DFT results

Task: estimate the r²SCAN+rVV10 result for the reaction HexSH → C6H13S* + H* (by C-H scission; HexSH = hexanethiol) on bare W(110) surface (1.13 nm² cell).
Answer: Bader charge of the reacting W atom at the transition state 0.27 e, Bader charge of the reacting C atom at the transition state -0.18 e and Bader charge of the reacting H atom at the transition state -0.23 e